{"formula": "rhombohedral Al₆TeO₁₂", "sg": "#148", "xc": "LDA", "remark": "doubtful: it includes the strain energy of another functional's geometry", "formation energy from the elements [eV/atom]": -2.89}